* Pd5HgSe (space group #123): r2SCAN formation energy -0.2 eV/atom